Compound & Symmetry & Functional & Calculated energy band gap [eV] \\
\hline
O$_6$RhSr$_2$Zn & I4/m & DFT-r2SCAN & 0.5 \\